Simulation summary

Formula; Symmetry; Case; observed; Functional; Theoretical bandgap [eV]
Sn2Pb7; P-31m, #162; -; -; WC; 0.00
nickel chloride; P2_1/c, #14; -; NiCl2 (phase not stated): band gap = 4.7 eV (charge-transfer gap); HSE06 hybrid DFT; 2.69
SnInAu2; -; (11-20) film, approximately 8 Å thick, indexed in the ordered unit cell, with Bi on the outermost In sites; -; HSE03; 0.00
Sn2ZrS5Se; Cm, #8; sheet, 2-layer slab; -; DFT-LDA; 0.39
BiMg5; R32, #155; -; -; TM; 0.00
Al2NiRh; -; (110) film, thickness: approx. 12 Å; -; r2SCAN meta-GGA; 0.00
(11-20)-oriented AlTi2C surface; R3m, #160; 9.1 Å thin film; bulk AlTi2C (MAX phase, P63/mmc): band gap = 0 eV (a metal, no gap); HSE06 hybrid DFT; 0.00
(11-20)-oriented HfNbCSn surface; P-3m1, #164; 8.2 Å thin film; -; HSE06 hybrid DFT; 0.00
(100)-oriented Sn3RuLa surface; I4mm, #107; 7.1 Å thin film; bulk Sn3RuLa (Pr3Rh4Sn13 type, Pm-3n): band gap = 0 eV (a metal, no gap); r2SCAN+SOC; 0.00
Ca3InN3; Cmcm; (001) surface, 12.5 Å film; -; r2SCAN meta-GGA; 0.56
Zr2TiSn2Se10; C2/m; sheet, 2 layers; -; r2SCAN+D3(BJ); 0.49
Y2Te3; Fddd; -; -; HSE06 hybrid DFT; 1.26
In2Ag13; P-1, #2; -; -; HSE06 hybrid DFT; 0.00
PdSc2Si2; -; (100) film, approximately 13 Å thick, indexed in the ordered unit cell, with Mg on the outermost Sc sites; -; HSE06 hybrid DFT; 0.00
(010)-oriented AuLiP2 surface; C2/m, #12; 8.0 Å thin film; -; r2SCAN meta-GGA; 0.00
LaYPt2; Amm2; (010) surface, 7.6 Å film; -; DFT (PBEsol); 0.00